Calculated properties

crystal & symmetry & functional & remark & result \\
\hline
AsCs3Se3 & P2_13 & G0W0 from r²SCAN & - & theoretical G₀W₀ gap 3.84 eV \\
SrEr2Te4 & Pnma & HSE06 & 4f levels left out & theoretical energy band gap 1.39 eV \\
CaLaTl2 & Fm-3m & r²SCAN & - & formation energy from the elements -0.55 eV/atom \\
CS3Tl2 & C2/c & DD-RSH-CAM with spin-orbit coupling & - & offset of the lowest direct gap above the band gap calculated with DD-RSH-CAM 0.32 eV \\